Computed values

formula, space group, case, theory, remark, isotropic ³¹P hyperfine coupling a [MHz], axial ³¹P hyperfine coupling b (A∥ = a + 2b) [MHz]
zinc blende InP, F-43m, "(C_P + C_P) complex, charge +1, spin 1/2, about Cs symmetry, nucleus: P with 4 In at 2.55 to 2.57 Å, 2.55 Å from the atom with the most spin, mean of 2 alike", PBEsol on HSE06 geometries, this charge is never the stable one; the isotropic part lacks core polarization; in a test radical the isotropic part was over 25% off the all-electron value, 75.1, 11.7
zinc blende GaP, F-43m, "(Mg_Ga + Cd_Ga) complex, charge -1, spin 1/2, about Cs symmetry, nucleus: P with 2 Ga at 2.30 to 2.31 Å, 1 Mg at 2.49 Å and 1 Cd at 2.52 Å, with the most spin", DD-PBE0 on HSE06 geometries, the isotropic part lacks core polarization, 43.2, 106